Computed values

BaCaPt in P4/nmm
functional: DFT-LDA
remark: doubtful
near-Fermi-level density of states (DOS, window half-width ≈ 0.2 eV): 0.542 states/eV per atom

BaPbIrGe2 in I4mm
functional: optB88-vdW
near-Fermi-level density of states (DOS, window half-width ≈ 0.2 eV): 0.396 states/eV per atom